- W solute at the Σ17(410)[001] STGB in fcc Cu, solute concentration per unit boundary area: 1.26 nm⁻²: GGA-PBEsol (remark: the same calculation in r2SCAN missed its lab check) segregation energy at the most favorable segregation site, referenced to the lowest-energy bulk Cu site (negative means segregation is favorable) -0.69 eV